Calculated properties

La₂YMnS₅ (#36) by DFT-r2SCAN => density of states at the Fermi level 0.28 per eV per atom
Y3Mg3Ag2Ga (P-62m) by DFT-r2SCAN => elastic constant C11 86.3 GPa, elastic constant C12 38.2 GPa, elastic constant C13 60.7 GPa, elastic constant C33 65.7 GPa, elastic constant C44 46.1 GPa
VFePt2 (P4/mmm) by DFT-r2SCAN => saturation magnetisation μ_0M_s 0.20 T, Fermi-level spin polarization -57 %
AgV₃O₈ (#12) by DFT-r2SCAN => ΔHf -2.2 eV per atom